| Compound | Symmetry | Case | Functional | Average outward breathing displacement of the defect's nearest neighbours [Å] | max. displacement of host atoms [Å] |
|---|---|---|---|---|---|
| Ti3Pt3Ge2Si | Imm2, No. 44 | neutral Ge_Ti (site 1 of 2), 36 atoms per supercell | r2SCAN | -0.034 | 0.071 |